Computed values

Calculations on an O vacancy with added NH near the interface of amorphous HfO2 on amorphous In2O3 (0.6 Å into the amorphous In2O3 from interface 1) with r²SCAN (remark: one site in one model; a lower state of another sort isn't counted; a lower structure may be missing; the passivant doesn't stay bonded at the defect; the defect moves or rebonds away from this site; includes a wider rearrangement of the stack; not checked against measurements) yield a binding energy (positive if bound) relative to a free NH radical (Fermi level at mid-gap of amorphous In2O3) of 3.03 eV.
Calculations on an O vacancy plus added NH near the interface between amorphous La₂O₃ and the amorphous SiO₂ beneath it (1.8 Å into the amorphous La2O3 from interface 1) with r²SCAN (remark: one site in one model; the defect moves or rebonds away from this site; a lower structure may be missing; not checked against measurements) yield a binding energy (positive if bound) relative to a free NH radical (Fermi level at mid-gap of amorphous La2O3) of 3.10 eV.
Calculations on an O vacancy with added NH near the interface of Al2O3 on cation-terminated In0.5Ga0.5As(001) (0.1 Å into the In0.5Ga0.5As from interface 1, the upper cation-terminated (001) face of In0.5Ga0.5As against Al2O3) with HISS (remark: one site in one model; includes a wider rearrangement of the stack; not checked against measurements) yield a binding energy (positive if bound) relative to a free NH radical (charge 0 before and after) of 4.23 eV, a binding energy (positive if bound) relative to a free NH radical (Fermi level at the VBM of In0.5Ga0.5As) of 4.23 eV, a binding energy (positive if bound) relative to a free NH radical (Fermi level at mid-gap of In0.5Ga0.5As) of 4.23 eV and a binding energy (positive if bound) relative to a free NH radical (Fermi level at the CBM of In0.5Ga0.5As) of 4.23 eV.
Calculations on an O vacancy plus added NH near the interface between amorphous Al₂O₃ and the amorphous InGaZnO₄ beneath it (6.4 Å into the amorphous InGaZnO4 from interface 1) with HSE (remark: one site in one model; the defect moves or rebonds away from this site; a lower structure may be missing; the passivant doesn't stay bonded at the defect; includes a wider rearrangement of the stack; an unsure charge correction; its depth differs with its charge; not checked against measurements) yield a binding energy (positive if bound) relative to a free NH radical (charge +2 before and after) of 1.28 eV, a binding energy (positive if bound) relative to a free NH radical (Fermi level at the VBM of amorphous InGaZnO4) of 8.18 eV and a binding energy (positive if bound) relative to a free NH radical (Fermi level at mid-gap of amorphous InGaZnO4) of 3.29 eV.